(111)-oriented Sn2Nd2Ca4CO surface (P4/mmm, #123) by r²SCAN → E_surf 1.07 J/m²
Bi3MgZn2O8 (bismuth magnesium zinc oxide) (P-1, #2) by r²SCAN → shear modulus G 37 GPa, Young's modulus 95 GPa
Li2In2AlGe2As (Imm2) by r2SCANh → calculated minimum direct band gap 0.89 eV, calculated density 4.75 g cm⁻³, decomposition energy (negative if stable) 53 meV/atom
Sc5Co2 (C2/c) by r²SCAN → plasma energy ħω_p (r2SCAN) 1.54 eV, r2SCAN square-wire resistivity ρ (w = 8 nm, T = 300 K) 312.0 μΩ cm, ρ_ph(77 K) from Ziman's formula with r2SCAN 63.36 μΩ cm, Drude relaxation time at 300 K 5.8 fs, temperature coefficient of the phonon-limited resistivity at 300 K in r2SCAN 0.355 % per K, resistivity anisotropy ρ_max/ρ_min (r2SCAN) 1.49